First-principles data

Compound  Space group  System  Functional  Remark  Result
Rb2MgZn2Se4  No. 12  (010) surface, 4.0 Å thick film  DFT-r2SCAN  -  theoretical bandgap 2.62 eV
BaMgAgGe2  I-4m2  (100) surface, 9.0 Å film  r²SCAN+SOC  -  theoretical bandgap 0.00 eV
Ta3Cu2  No. 139  neutral Cu vacancy, 25-atom host supercell  r²SCAN+SOC  -  DOS near E_F (about ±0.4 eV) 0.576 states/eV per atom
InGaAlP3  Cc  -  DFT-HSE06  -  V/N 22.0 A^3/atom
SnSiN2  No. 46  -  DFT-PBEsol  -  hole effective mass m_h* harmonically averaged over directions 0.502 m_e; Γ-point frequency of the computational cell's topmost phonon branch 896.5 cm^-1
Ti2Nb  -  film, in (001) orientation,, ≈13 Å thick, Ti → Hf substitution at the outermost Ti sites  DFT (LDA)  -  DOS near E_F (about ±0.2 eV) 1.417 states/eV per atom
Ta8Cr  I4/mmm  (110) surface, 6.9 Å film  DFT-r2SCAN  -  theoretical bandgap 0.00 eV
YS2 (yttrium disulfide)  No. 12  (010) surface, 8.5 Å thick film  DFT-HSE06  -  theoretical lowest direct bandgap 2.854 eV
Ru4IrNiAl4  P4mm  -  DFT-PBEsol  without LO-TO splitting  highest Γ-point phonon frequency 346 cm^-1
RaAg2SnSe4  No. 23  -  DFT-r2SCAN  -  hole effective mass m_h* harmonically averaged over directions 0.404 m_e
Mn4GaAl  No. 65  -  HISS  -  theoretical bandgap 0.00 eV
NbSi  No. 198  (001) surface, 7.5 Å thick film  optB88-vdW  -  work function Φ 3.90 eV